Simulation summary

When subsurface interstitial N under the Mo(110) surface (the most weakly bound atom of an adsorbed layer of 10.7 N atoms/nm² (6 per cell), with the others left on the surface, most stable site 2.15 to 4.3 Å deep) is calculated with BEEF-vdW on rescaled rev-vdW-DF2 geometries (remark: the same calculation in rev-vdW-DF2 missed its lab check on pure metals; a whole plane shifted sideways, so it may depend on the slab's size), the relative energy vs. surface N is 0.65 eV.